DFT results

r²SCAN molecular dynamics run on MoS2 monolayer after addition of F at an areal density of 1.4 per square nanometre, recoil ejection of SF2 from the surface, kick along the outward normal to the group SF2 as a whole, which has 3 S-Mo bonds to the surface and whose S lies 1.35 Å below the highest atom, 1.40 nm² cell at 0 K (remark: not checked against measurements) finished: outward translational energy of desorbed SF2 (estimated, 2.749 eV recoil) = 0.35 eV, outward translational energy of desorbed SF2 (estimated, 4.268 eV recoil) = 1.59 eV